DFT results

At the r²SCAN on HSE06 geometries level, Mn on Ga's site next to interstitial H in wurtzite GaN (space group P63mc) (charge 0, spin 5/2, about C3v symmetry, nucleus: Ga with 4 N at 1.93 to 1.95 Å, 3.85 Å from the atom with the most spin, mean of 3 alike) (remark: the isotropic part lacks core polarization; in a test radical the isotropic part was over 25% off the all-electron value) shows a gallium-69 contact hyperfine constant of -0.85 MHz and a b(⁶⁹Ga) (axial hf term, A∥ = a + 2b) of 0.28 MHz.
At the r²SCAN molecular dynamics level, one impact of a neutral 25 eV Ar atom on fluorinated monoclinic HfO2(-111), with 18.3 F per nm², after adding 3.1 HF per nm² (0° incidence (along the normal), aimed 0.1 Å from the top Hf atom, passing an F 1.7 Å above the top at 0.82 Å and an Hf at the top at 0.10 Å, slab temperature 0 K) (remark: one trajectory, not a mean) shows an Ar projectile depth at deepest penetration (from the topmost host atom, positive downward) of -1.60 Å, a minimum projectile–F distance along the trajectory of 1.64 Å and a minimum projectile–Hf distance along the trajectory of 1.98 Å.
At the HSE06 on r²SCAN geometries level, an O atom (bonded to 1 Ga and 3 Zn; 3.68 Å from the defect) at an O vacancy (charge 0; the missing O was bonded to 3 Zn; nearest metals Zn at 1.6 Å, Zn at 1.7 Å, Zn at 2.1 Å, Zn at 3.0 Å and Zn at 3.0 Å) in amorphous In-Ga-Zn oxide (In:Ga:Zn = 1:1:4) (remark: such values missed their lab check; a learned potential made the glass) shows a ¹⁷O C_Q of -2.95 MHz.
At the HSE06 level, In interstitial near the amorphous Al₂O₃/amorphous InGa₃Zn₂O₈ interface (5.7 Å into the amorphous InGa3Zn2O8 from interface 2, bonded to 6 O at charge +3, bonded to 1 In + 3 O at charge +1) (remark: one site in one model; a metastable level; the glass itself may hold the carrier; this method missed its lab check) shows a defect level (+2/+1) above EV of a-InGa₃Zn₂O₈ of 2.46 eV, a conduction band minimum of amorphous InGa₃Zn₂O₈ minus the (+2/+1) charge transition level of 0.40 eV, a defect level (+2/+1) above EV of a-Al₂O₃ of 2.05 eV and a conduction band minimum of amorphous Al₂O₃ minus the (+2/+1) charge transition level of 3.38 eV.
At the r²SCAN+rVV10//rev-vdW-DF2 level, the reaction Si₂Cl₆* → 2 SiCl₃* on Si-terminated TaSi₂(10-12) precovered with 5.2 I per nm² (slab cell with a surface area of 1.53 nm²) (remark: the same calculation in rev-vdW-DF2 missed its lab check on clean surfaces' barriers; only an estimate, as no saddle converged; it binds differently on the clean surface) shows a ΔEa,app (covered − clean), with gas-phase reference states of 1.61 eV.
At the LAK ΔSCF on r²SCAN geometries level, an Al atom (bonded to 1 O at 1.84 Å and 8 Ti at 2.67 to 3.21 Å; bonded to the added O; 4.1 Å into the electrode from the electrode's outer plane) at interstitial O (4.0 Å into the electrode from the electrode's outer plane) in a stack of amorphous HfO₂ capacitor with Ti₃AlC(001) electrodes (remark: atoms' shifts narrowly missed their lab check; one small model of the interface; the stack's own moments are left out; the frozen core made Al's shifts 12% off in test molecules) shows an Al 2p binding energy shift with respect to the average peak position within the electrode without the defect of 0.48 eV.
According to r2SCAN, an O atom (bonded to 1 In and 3 Zn; 3.13 Å from the defect) at an O vacancy (charge 0; the missing O was bonded to 1 In and 3 Zn; nearest metals Zn at 1.9 Å, In at 2.2 Å, Zn at 2.3 Å, Zn at 2.3 Å and In at 3.3 Å) in amorphous In-Zn oxide (In:Zn = 2:1) (remark: not checked against measurements; a learned potential made the glass; includes a lasting rearrangement of the glass; with the core hole its sign may differ) has an initial-state O 1s core-level binding energy shift relative to the O average in the defect-free film of 0.11 eV and an initial-state O 1s core-level binding energy shift relative to the same atom in the defect-free structure of 0.06 eV.
At the r²SCAN-D4/SMD//B3LYP-D4 with no outer waters level, [Ce(H₂O)₈]³⁺ + C₆H₄NO₂⁻ ⇌ [Ce(C₆H₄NO₂)(H₂O)₇]²⁺ + H₂O in water (ligand, in any protonation state: picolinate) (remark: the same calculation in ωB97M-V/SMD missed its lab check; the method's mean absolute error on like measurements is 10.1 log units; Ce's f orbital was held fixed, which can move it by several kJ/mol) shows a log10 of the association constant at 25 °C of 8.8.
At the r²SCAN+rVV10 with HSE06 band edges level, a Gd dopant on an Al site (Gd(Al)) in AlSb (space group F-43m) (remark: spin-orbit coupling matters here, and is left out; a charge may not be stable; 4f levels left out) shows an acceptor level (0/-) above Ev of 1.74 eV and an acceptor level (0/-) below Ec of 0.01 eV.
At the r²SCAN with HSE06 band edges level, a W dopant on a Zn site (W(Zn)) in MgZnO₂ (space group Pmc2₁) (alloy with ordered site occupancies) (remark: spin-orbit coupling matters here, and is left out; less sure for a partly filled d or f shell; an unsure finite-size correction; the host's gap may be too narrow) shows a transition level (4+/3+) above Ev of 1.10 eV, a transition level (4+/3+) below Ec of 2.77 eV, a triple donor level (3+/2+) above Ev of 1.97 eV and a triple donor level (3+/2+) below Ec of 1.90 eV.
According to r²SCAN on HSE06 geometries, a Ta dopant on an Al site (Ta(Al)) in alpha-Al₂O₃ (space group R-3c) (charge 0, spin 1, about C3 symmetry, nucleus: Al with 6 O at 1.84 to 1.98 Å, 3.57 Å from the atom with the most spin, mean of 3 alike) (remark: the isotropic part lacks core polarization) has an a_iso(²⁷Al) of 11.2 MHz and a b(²⁷Al) = (A∥ − A_iso)/2 of 0.75 MHz.
According to HSE06 on r²SCAN geometries, F-43m AlSb with [Cd_Al] = 1.1×10²¹ cm⁻³ (6.25% of Al sites) (neutral dopants in a periodic supercell, lattice constants fixed at the undoped r2SCAN+rVV10 values, without SOC) (remark: not checked against measurements) has a band velocity renormalization v/v_undoped at the Fermi surface (corrected for Brillouin-zone folding) of 0.99, a retained spectral weight (unfolded band, Fermi surface) of 75 %, a Cd contribution to the band at the Fermi level of 4.3 % and a host band weight on the substitution site before doping (at the Fermi surface) of 0.9 %.
At the r²SCAN+rVV10 level, the reaction Zr(hfac)3* + F* + Hhfac(g) → Zr(hfac)4* + HF(g) at a top Zr atom (originally bonded to 6 F) on amorphous ZrF₄ (1.39 nm² slab cell) (remark: not checked against measurements; a state may be metastable; crowded by its periodic images; one site of one small amorphous model) shows a reaction energy of the ligand uptake step of 0.96 eV.
At the PBEsol on HSE06 geometries level, P on Si's site with added H (charge 0; 3.2 Å into the Si from the interface; nearest its centre are H at 1.1 Å, P at 1.1 Å and Si at 2.4 Å) in a stack of SiO2 on Si(001) (remark: atoms' shifts narrowly missed their lab check; one small model of the interface) shows an initial-state ΔBE(Si 2p) due to the defect (single atom, 3rd highest ΔBE of 3 site types 3.5 Å from defect center) of -0.01 eV, a defect-induced chemical shift of the silicon 2p binding energy (initial state, one atom, 2nd highest value among 3 environments at 3.5 Å from the defect centre) of 0.06 eV, an initial-state Si 2p core-level shift (CLS) in binding energy due to the defect for a single atom at 3.5 Å from its centre (highest in value of 3 inequivalent sites there) of 0.15 eV, an initial-state shift in the 2p binding energy of one silicon atom caused by the defect centered 3.7 Å away of -0.07 eV, an initial-state shift in the 1s binding energy of one oxygen atom caused by the defect centered 3.8 Å away of 0.04 eV and an initial-state shift in the 2p binding energy of one silicon atom caused by the defect centered 3.9 Å away of 0.02 eV.
According to r2SCAN, a Zn atom (bonded to 4 O; to 5 O without the defect; 2.00 Å from the defect) at an O vacancy with one H 2.3 Å away (charge -1; as H on metal; the missing O was bonded to 1 Ga and 3 Zn; the metals nearest to the vacant site are Zn at 1.3 Å, Ga at 1.5 Å, Zn at 2.0 Å, Zn at 2.4 Å and Zn at 3.5 Å) in amorphous Ga-Zn-O with Ga:Zn = 1:5 (remark: such values missed their lab check; a learned potential made the glass; metals trap two of the electrons, and in HSE06 such forms are almost never as stable as charge +1) has a ⁶⁷Zn quadrupolar coupling constant C_Q of -35.9 MHz and a quadrupolar asymmetry parameter ηQ of 0.24.
According to optB86b-vdW on r²SCAN geometries, vacancy-mediated Zn diffusion in NbSi₂ (space group P6₂22) (on the Si sublattice, in a pair with one Si vacancy) (remark: the same calculation in r2SCAN missed its lab check) has an activation energy for diffusion with a frozen-in vacancy concentration of 0.76 eV.
At the r²SCAN+rVV10 level, the band of the symmetric Mo-O stretch of O bonded to C and two Mo (mixed with the symmetric Mo-C stretch of C bonded to three Mo, O and W; one mode per cell) at the reacting site after the step W(CO)6 → W(CO)5* + CO* on pristine Mo(110) (1.1 nm² per periodic cell) (remark: such values missed their lab check in r2SCAN+rVV10; the product may have lower forms) shows a harmonic vibrational wavenumber ν̃ of 400 1/cm.
According to rev-vdW-DF2//r²SCAN+rVV10, initially bare Si0.5Ge0.5(100), with buckled dimers (p(2×2)), after adsorbing 6.5 H per nm² (1.23 nm² cell) (remark: one random arrangement of the alloy; r2SCAN+rVV10 missed its lab check on level shifts) has a shift of the vacuum level from the unmodified surface, relative to the potential deep in the slab of -0.19 eV.
According to RPBE//r²SCAN+rVV10, a neutral Te atom on Ge's site in hydrogen-covered germanium (110) surface (in-plane supercell area 1.36 nm²) (remark: r2SCAN+rVV10 missed its lab check; includes a rearrangement of the surface) has a subsurface segregation energy from layer 6 to layer 2, negative if favored of -1.05 eV.
At the HSE06 level, Ru on Ga's site in GaAl3P4 (space group P-43m) (an ordered alloy) shows a ZPL (e⁻ capture at q = +1) of 1.29 eV, a reorganization energy for electron capture by the q = +1 defect of 0.22 eV, a mean phonon energy ħω for electron capture at q = +1 of 38 meV, a S (Huang–Rhys, lower bound) for e⁻ capture at q = +1 of 5.7, a classical electron capture barrier ΔEb (initial charge +1) of 1.33 eV and a luminescence peak if a centre of charge +1 captures an electron radiatively of 1.08 eV.
According to r²SCAN+rVV10, a free-standing (001) film of 6 cation layers cut from antipolar orthorhombic (Pbca) Hf0.5Zr0.5O2 (indexed on a 10.0 × 5.2 × 5.1 Å cell, Hf and Zr in alternate planes, with 2 × (O replaced by 2 F) on each face per 53 Å² cell) (remark: not checked against measurements; the k-mesh can miss a band edge) has a depth of the bulk conduction band minimum below the mean vacuum level of the two faces of 3.93 eV.
At the rev-vdW-DF2 on r²SCAN+rVV10 geometries level, the reaction Mg-O + NH3 → Mg-NH2 + H-O of one molecule with one Mg-O bond in a-MgSiO₃ (at a representative 2.19 Å Mg–O bond, with the attacked Mg coordinated by 6 O, and the leaving O by 1 Si and 3 Mg at 90°, 90° and 99° to that bond) (remark: the same calculation in r2SCAN+rVV10 missed its lab check on reaction energies; a learned potential made the glass; other bonds change too; the search is unsure in glasses with a metal) shows a ΔE_rxn (vs. free molecule + empty glass, negative = favourable) of 1.25 eV.
At the DD-PBE0 on HSE06 geometries level, an As–Te defect pair (As(Ga)–Te(As)) in ZB GaAs (charge 0, spin 1/2, about C3v symmetry, nucleus: Ga with 4 As at 2.45 to 2.46 Å, 8.11 Å from the atom with the most spin, mean of 6 alike) shows a Voronoi spin population of the atom of 0.007 electrons.
At the r²SCAN molecular dynamics level, the recoil ejection of GeBr2 from the surface of Br-modified Ge(100) (12.5 Br atoms/nm² added to the clean p(2×2) buckled-dimer surface) (T = 0 K, supercell area 1.28 nm², one trajectory following a 3.29 eV outward normal recoil of the whole GeBr₂ species, with its Ge atom 1.57 Å deeper than the topmost atom and 2 Ge–Ge bonds to the surface) shows a kinetic energy of GeBr₂ along the surface normal at t = 410.79 fs of 0.39 eV, a kinetic energy of GeBr₂ along the surface normal at t = 500.79 fs of 0.35 eV, a kinetic energy of GeBr₂ along the surface normal at t = 590.79 fs of 0.34 eV and a kinetic energy of GeBr₂ along the surface normal at t = 686.79 fs of 0.31 eV.